crystal & space group & case & functional & remark & result \\
\hline
Os$_{2}$Al$_{3}$ & #139 & osmium antisite on the aluminum site (OsAl), 4-fold Wyckoff position with 4mm site symmetry & r²SCAN + dilute-defect thermodynamics with r²SCAN vibrations & not checked against measurements; uses lower magnetic states in which it wasn't relaxed & log₁₀ of the thermal-equilibrium defect concentration per lattice site at 400 °C at exact stoichiometry -15.8; log10 of the equilibrium defect site fraction (per lattice site) at 400 °C, 0.2 at.% Al excess -24.0; log10 of the equilibrium defect site fraction (per lattice site) at 400 °C, 0.2 at.% Os excess -7.7 \\
NbN & #187 & ruthenium dopant on a nitrogen site (RuN) & r²SCAN & not checked against measurements; may not be converged with the cell's size & Ru impurity formation energy, referenced to bulk Ru and N$_{2}$ 10.08 eV \\
O-covered Mo(110) (0.50 ML, threefold sites, 2×1) & - & C atom (bonded to 3 H and C) of intact adsorbed EtSH, adsorption density 0.89 nm⁻² & r²SCAN+rVV10 & at best metastable, as a reacted form is lower & internuclear distance of the carbon-hydrogen bond 1.09 Å; C–C bond length 1.51 Å; vertical distance above the highest heavy atom of the adsorbate-free surface 2.9 Å \\
CH$_{3}$NC(CH$_{3}$)NCH$_{2}$(a) → CH$_{3}$NC(CH$_{3}$)NCH(a) + H(a) on CoAl(110)-Al/Co & - & - & harmonic transition-state theory on RPBE//rev-vdW-DF2 & - & log10(k$_{f}$/s⁻¹) at 200 °C 13.0; log10(k$_{f}$/s⁻¹) at 300 °C 13.1; log10(k$_{f}$/s⁻¹) at 400 °C 13.1; log₁₀(k_−1/s⁻¹), reverse step, per site with θ = 1 for each reacting adsorbate, T = 300 °C 4.4; base-10 logarithm of the reactive sticking coefficient at 300 °C 0.0 \\
isolated neutral Ru–Sn diatomic system & - & lowest electronic state found, unrestricted calculation & scalar-relativistic LDA & unlike r2SCAN's & number of spin-up minus spin-down electrons with the atoms 0.45 Å apart 2; number of spin-up minus spin-down electrons with the atoms 0.6 Å apart 0.00; number of spin-up minus spin-down electrons with the atoms 1.1 Å apart 0.00; number of spin-up minus spin-down electrons with the atoms 1.2 Å apart 0.00 \\
a-Si$_{3}$N$_{4}$ with 4.3 NH$_{2}$/nm² and 4.3 NH/nm² & - & reaction C2H3O2* + H2 → AcOH + H* at a full inhibitor layer of acetic acid (bound by AcOH + NH2* → C2H3O2* + NH3; 4.3 per nm²), in-plane cell area 1.16 nm², pressure of the gas 10 Pa & transition-state theory on r²SCAN+rVV10 & this method missed its lab check on layers' densities and losses; its edge-sharing tetrahedra may be unusually reactive; one patch of a glass that a learned potential made; the loss may only thin the layer; the slab has a lower form & log10 of the net turnover frequency in s⁻¹ at 150 °C, neglecting competing reactions -21.7; log10 of the net turnover frequency in s⁻¹ at 250 °C, neglecting competing reactions -17.2; log10 of the net turnover frequency in s⁻¹ at 350 °C, neglecting competing reactions -14.2; log10 of the net turnover frequency in s⁻¹ at 450 °C, neglecting competing reactions -12.0 \\
the aqueous cleavage of the Si-O bond of Si(OH)3-OHf(OH)3 (a cluster model of a silicate of Hf) by water (helped by H3PO4) & - & 3 further explicit waters, etchant at 1 mol/L, associative path & r²SCAN-D4/SMD//B3LYP-D4 & this method missed its lab check; the metal has fewer neighbors than in many solids, so may react far more easily than its film; the metal may hold too few waters; forms with a further bridge, which can be much lower, were left out & activation free energy at 25 °C (largest rise from the reactants or any earlier minimum) 84.1 kJ/mol; log₁₀(k$_{TST}$/s⁻¹) per bond (25 °C, [etchant] = 1 M) -1.9 \\
aqueous [CoF(OH)(H2O)4]⁺ & - & octahedral, singlet & ωB97M-V/SMD//B3LYP-D4 with 12 explicit outer waters & - & summed IAO partial charge of the outer waters 0.38 e \\